[r2SCAN+D3(BJ)] AlTeF in P-1, No. 2: calculated direct gap E_g,dir = 2.678 eV